Calculated properties

Sr2Ca2Bi2S(100) surface (No. 139), t_film = 10.3 Å by DFT (r2SCAN) → mean NN distance 2.951 Å, extent of the slab's atomic coordinates along the surface normal 8.730 Å, closest atom–atom distance 2.617 Å
monoclinic ZnAs2(001) surface, t_film = 3.9 Å by hybrid DFT (HSE06) → mean NN distance 2.344 Å, extent of the slab's atomic coordinates along the surface normal 3.743 Å, closest atom–atom distance 2.262 Å